{"compound": "Ga2SeS", "system": "2D sheet, two layers, turned 180°, Se over S", "method": "r2SCAN", "remark": "doubtful", "electron affinity χ [eV]": 4.0}
{"compound": "Al2TeSe", "system": "sheet", "method": "r²SCAN+D3(BJ)", "remark": "doubtful", "electron affinity χ [eV]": 3.6}
{"compound": "MoSTe", "system": "2D sheet", "method": "PBE+D3(BJ)", "remark": "doubtful", "electron affinity χ [eV]": 4.8}
{"compound": "bismuth selenide", "system": "2D sheet, two layers, parallel, Se over Bi", "method": "LDA", "electron affinity χ [eV]": 5.2}
{"compound": "Bi2Te2Se", "system": "2D sheet, two layers, turned 180°, Te over Te", "method": "PBE+D3", "electron affinity χ [eV]": 4.5}
{"compound": "HfSe2", "system": "sheet, two layers, turned 180°, Se over Hf", "method": "PBE+D3(BJ)", "remark": "doubtful", "electron affinity χ [eV]": 5.1}
{"compound": "Sb2SeTe2", "system": "sheet, two layers, turned 180°, Se over Te", "method": "HSE06@PBE", "remark": "doubtful", "electron affinity χ [eV]": 3.8}
{"compound": "tin disulfide", "system": "2D sheet, two layers, turned 180°, S over Sn", "method": "PBE+D3(BJ)", "electron affinity χ [eV]": 5.3}
{"compound": "Ge2Sb2S5", "system": "2D sheet, two layers, parallel, S over a deeper S", "method": "r²SCAN+rVV10", "electron affinity χ [eV]": 4.8}
{"compound": "indium monotelluride", "system": "2D sheet, two layers, parallel, Te over a hollow", "method": "optB86b-vdW", "remark": "doubtful", "electron affinity χ [eV]": 4.2}
{"compound": "indium monoselenide", "system": "2D sheet, two layers, parallel, Se over Se", "method": "HSEsol", "electron affinity χ [eV]": 4.4}
{"compound": "ZrSeTe", "system": "sheet, two layers, parallel, Te over a hollow", "method": "HSEsol", "remark": "doubtful", "electron affinity χ [eV]": 5.1}
{"compound": "LuTlPI", "system": "sheet", "method": "HSE06", "remark": "doubtful", "electron affinity χ [eV]": 3.2}
{"compound": "SnBiSbTe4", "system": "2D sheet, two layers, parallel, Te over a deeper Te", "method": "rev-vdW-DF2", "remark": "doubtful", "electron affinity χ [eV]": 4.6}
{"compound": "boron nitride", "system": "2D sheet, two layers, parallel, N over N", "method": "rev-vdW-DF2", "remark": "doubtful", "electron affinity χ [eV]": 1.7}
{"compound": "cadmium fluoride", "system": "2D sheet, two layers, parallel, F over a deeper F", "method": "LDA", "electron affinity χ [eV]": 6.0}
{"compound": "WSeTe", "system": "2D sheet", "method": "optB86b-vdW", "remark": "doubtful", "electron affinity χ [eV]": 3.3}
{"compound": "CdInAlS4", "system": "2D sheet", "method": "LDA", "remark": "doubtful", "electron affinity χ [eV]": 4.4}
{"compound": "AsSbSe2Te", "system": "2D sheet, two layers, turned 180°, Se over As", "method": "LDA", "remark": "doubtful: the k-points may have missed a band edge, or a crossing of bands", "electron affinity χ [eV]": 4.9}
{"compound": "InGaSeTe", "system": "2D sheet, two layers, turned 180°, Se over In", "method": "LDA", "remark": "doubtful", "electron affinity χ [eV]": 4.7}
{"compound": "MoTe2", "system": "sheet, two layers, turned 180°, Te over a hollow", "method": "HSEsol", "electron affinity χ [eV]": 3.8}
{"compound": "Bi2SSe2", "system": "2D sheet, two layers, parallel, Se over S", "method": "PBE+D3(BJ)", "electron affinity χ [eV]": 5.1}
{"compound": "WTe2", "system": "sheet, two layers, turned 180°, Te over W", "method": "r2SCAN", "electron affinity χ [eV]": 3.6}
{"compound": "ZrS2", "system": "sheet, two layers, parallel, S over Zr", "method": "LDA+SOC", "electron affinity χ [eV]": 5.7}
{"compound": "platinum diselenide", "system": "2D sheet, two layers, turned 180°, Se over a deeper Se", "method": "PBE+rVV10L", "remark": "doubtful", "electron affinity χ [eV]": 4.5}
{"compound": "GaSe", "system": "sheet, two layers, parallel, Se over Se", "method": "LDA", "electron affinity χ [eV]": 4.1}
{"compound": "molybdenum diselenide", "system": "2D sheet, two layers, turned 180°, Se over Se", "method": "PBE+D2", "electron affinity χ [eV]": 3.9}
{"compound": "ScBiSe2Te", "system": "2D sheet, two layers, parallel, Te over a deeper Se", "method": "PBE+D3(BJ)", "remark": "doubtful", "electron affinity χ [eV]": 6.2}
{"compound": "SnSSe", "system": "sheet, two layers, parallel, Se over S", "method": "LDA", "remark": "doubtful", "electron affinity χ [eV]": 5.8}
{"compound": "SnZnTe2", "system": "2D sheet", "method": "r²SCAN+D3(BJ)", "remark": "doubtful", "electron affinity χ [eV]": 4.7}
{"compound": "cadmium bromide", "system": "2D sheet", "method": "PBE+D3", "electron affinity χ [eV]": 3.9}
{"compound": "Sb2SSeTe", "system": "sheet", "method": "r²SCAN+D3(BJ)", "remark": "doubtful", "electron affinity χ [eV]": 4.8}